Computed values

formula  symmetry  case  functional  remark  result
Si  Fd-3m  interstitial Co at the 90° Shockley partial, Burgers vector 1/6⟨112⟩, line along ⟨110⟩, glide plane (111), core structure: glide set, with the single-period reconstruction, one defect per 15.4 Å of line  dielectric-dependent r²SCAN hybrid on r²SCAN geometries  the same calculation in r2SCAN missed its lab check; the clean core has a lower form, which was corrected for  Eb to the dislocation (Eb > 0 attractive), EF at midgap, q_core = 0, q_bulk = +1 0.46 eV
GaAs  F-43m  Ge on Ga's site at the Ga core of the Lomer edge dislocation, Burgers vector 1/2⟨110⟩, line along ⟨110⟩, glide plane (001), core structure: 5/7 ring, one defect per 16.0 Å of line  r²SCAN  this method missed its lab check in Si; the clean dislocation would itself be charged; includes the potential of a charged line, which depends on the cell; the crystal between the cell's cores is strongly sheared  Eb to the dislocation (q = +1, Eb > 0 attractive) 1.01 eV